HSE06 on r2SCAN geometries gives an O atom (bonded to 1 In, 1 Ga and 1 Zn; 2.32 Å from the defect) at interstitial H (charge -1; as a hydroxyl; nearest metals In at 2.5 Å, Zn at 2.5 Å, In at 2.8 Å, Ga at 2.9 Å and In at 3.0 Å) in low-density amorphous structure of InGaZnO4 at 4.75 grams per cubic centimetre (remark: such values missed their lab check; a learned potential made the glass; metals trap two of the electrons, and in HSE06 such forms are almost never as stable as charge +1) a ¹⁷O C_Q of 5.37 MHz.
r2SCAN+rVV10 predicts that zinc blende ZnO with Li on 16.7% of the cation sites and B on 16.7% of the cation sites (stress-free, one quasi-random Zn32Li8B8O48 cell) has an effective coordination number of Zn of 3.9, an average bond distance of Zn to its bonded neighbors of 1.956 Å, an effective coordination number of B of 3.2, an average bond distance of B to its bonded neighbors of 1.417 Å, an effective coordination number of Li of 3.3 and an average bond distance of Li to its bonded neighbors of 1.897 Å.
rev-vdW-DF2 predicts that gamma-brass Cu5Zn8 has a maximum phonon frequency without LO-TO splitting of 242 cm^-1, a zero-point energy of 0.026 eV/atom and a lattice vibrational entropy at T = 298 K per mol of formula units of 488.1 J/(mol K).
HSE predicts that W on the Al site in zinc-blende AlAs has an upper limit of the stable charge-state range of 1 e and a lower limit of the stable charge states of -1 e.
r²SCAN predicts that O migration by the interstitial mechanism in wurtzite GaN (space group P63mc) (path: the lowest for long-range travel within one plane, charge 0) (remark: a rival form or path lies close; not checked against measurements) has an activation volume for migration (positive when the barrier increases with pressure) of -0.2 Å^3, a dE_m/dε for in-plane biaxial strain, (001) plane (ε > 0 in tension) of -135 meV/%, a lower limit over orientations of the slope of hopping barrier versus tensile strain, uniaxial loading along [100] of -59 meV/% and a maximum strain derivative of the migration barrier over orientations, uniaxial stress along [100] (tensile strain positive) of -18 meV/%.
r²SCAN predicts that an In atom (neighbours O at 2.12, 2.13, 2.17, 2.19, 2.20 and 2.36 Å; nearest metal In at 3.22 Å; 3.09 Å from the defect) at interstitial H (charge +1; as a hydroxyl; nearest metals In at 2.5 Å, In at 2.6 Å, In at 2.9 Å, In at 3.1 Å and In at 3.3 Å) in am-In2O3 (remark: not checked against measurements; a learned potential made the glass; the structure isn't a minimum in HSE06; without the cell's charged background, about 0.2 eV higher per unit of positive charge; with the core hole its sign may differ) has an In 1s binding energy shift without final-state effects, relative to the In average in the defect-free film of 0.34 eV and an In 1s BE shift (initial state only, same atom, defective minus pristine) of 0.61 eV.
LC-ωPBE-D3(BJ)/SMD//B3LYP-D4 with no outer waters and a literature proton hydration energy predicts that [Co(C4H4O6)(H2O)3] = [Co(C4H3O6)(H2O)3]⁻ + H⁺ in aqueous solution (ligand, in any protonation state: L-tartrate) (remark: the same calculation in ωB97M-V/SMD missed its lab check; the method's mean absolute error on like measurements is 4.1 log units) has a pK_a at 25 °C of 13.2.
rev-vdW-DF2//r2SCAN+rVV10 predicts that the reaction Hf(NEtMe)4 → C12H31HfN4* + H* (by C-H scission; Hf(NEtMe)4 = tetrakis(ethylmethylamido)hafnium) at a full inhibitor layer of pyridine (bound by pyridine → C5H4N* + ½ H2; 4.7 per nm²) on bare Cu(111) slab (cell footprint 1.48 nm²) (remark: not checked against measurements; a higher saddle may lie on the way; the inhibitors move aside, over an unknown barrier) has an ETS − E(separated reactants) of 2.24 eV, an energy barrier with respect to the adsorbed state of 2.88 eV and a shift of the transition-state energy by the inhibitor, inhibited less uninhibited surface, each at its best site of 3.00 eV.